Calculated properties

According to DFT (r2SCAN), Co4Ni7Ir [P-1, triclinic] has a ΔEf of 0.0 eV per atom.
According to r2SCAN+rVV10, Ra2ZnP2 [Ibam, orthorhombic] has a ΔEf of -1.0 eV per atom.
According to DFT (r2SCAN), La3CuAl4 [Pmmn, orthorhombic] has a ΔEf of -0.4 eV per atom.
According to DFT (r2SCAN), Au4InSb [Cm, monoclinic] has a ΔEf of -0.1 eV per atom.
At the r2SCAN+rVV10 level, Cs2PbMgI6 [Fm-3m] shows a ΔEf of -1.3 eV per atom.
At the DFT (r2SCAN) level, Eu2BiVO6 [Cmc2_1, orthorhombic] shows a ΔEf of -2.7 eV per atom.
According to DFT (r2SCAN), LaP5O14 (lanthanum ultraphosphate) [P1, triclinic] has a ΔEf of -2.5 eV per atom.
According to DFT (r2SCAN), Nb4AlC2As [P-6m2, hexagonal] has a ΔEf of -0.6 eV per atom.
At the DFT (r2SCAN) level, RbK2CdH5 [I4/mcm, tetragonal] shows a ΔEf of -0.3 eV per atom.
At the DFT (r2SCAN) level, Ba2Au3Zn [Fmmm, orthorhombic] shows a ΔEf of -0.7 eV per atom.
According to DFT (r2SCAN), La3Pd2Ge3 [Cmcm] has a ΔEf of -1.0 eV per atom.
According to DFT (r2SCAN), Y4GeAsS2 [P2/m] has a ΔEf of -1.9 eV per atom.
At the DFT (r2SCAN) level, LiMgInCl6 [P-31c, trigonal] shows a ΔEf of -1.8 eV per atom.
According to DFT (r2SCAN), BaPd4SbAs2 [P4/mmm] has a ΔEf of -0.6 eV per atom.
At the DFT (r2SCAN) level, La2Ni3PdSn4 [P-4m2, tetragonal] shows a ΔEf of -0.6 eV per atom.
At the DFT (r2SCAN) level, In2Ga3Sn [C2/c, monoclinic] shows a ΔEf of 0.1 eV per atom.
At the DFT (r2SCAN) level, YbGeTeO6 [P312, trigonal] shows a ΔEf of -2.0 eV per atom.
At the DFT (r2SCAN) level, HfTa4Ru5 [P4/mmm, tetragonal] shows a ΔEf of -0.4 eV per atom.
At the DFT (r2SCAN) level, Hf4SiN2 [Cmcm] shows a ΔEf of -1.4 eV per atom.
According to r2SCAN+rVV10, C18H14N2O2 [P-1, triclinic] has a ΔEf of 0.0 eV per atom.
At the r2SCAN+rVV10 level, PbCm2Br2 [P-3m1, trigonal] shows a ΔEf of -1.3 eV per atom.
According to r2SCAN+rVV10, KMgPuCl6 [P-31c, trigonal] has a ΔEf of -2.3 eV per atom.
According to DFT (r2SCAN), Ta2VSi6 [C222] has a ΔEf of -0.4 eV per atom.
According to r2SCAN+rVV10, Ba2TiSeS3 [Immm, orthorhombic] has a ΔEf of -2.0 eV per atom.
At the DFT (r2SCAN) level, Y2Cu7Ga3 [P2/m] shows a ΔEf of -0.4 eV per atom.
According to r2SCAN+rVV10, Rb5KCl6 [C2/m, monoclinic] has a ΔEf of -2.3 eV per atom.
At the r2SCAN+U+rVV10 level, poitevinite (CuSO4·H2O) shows a ΔEf of -1.3 eV per atom. In experiments on it, the formation enthalpy is -1085.8 kJ/mol for CuSO4(H2O).
According to r2SCAN+rVV10, ordered Sr0.2Ca0.8Te [I4/mmm, tetragonal] has a ΔEf of -1.9 eV per atom.
According to r2SCAN+rVV10, K2DyBiSe4 [P2/m] has a ΔEf of -1.5 eV per atom.
At the DFT (r2SCAN) level, Mn3Rh4Al [Pmmm, orthorhombic] shows a ΔEf of -0.6 eV per atom.
At the DFT (r2SCAN) level, K2PtC2 [P-3m1] shows a ΔEf of -0.2 eV per atom.
At the DFT (r2SCAN) level, Ag3Cl2F [I4/mmm, tetragonal] shows a ΔEf of -0.8 eV per atom.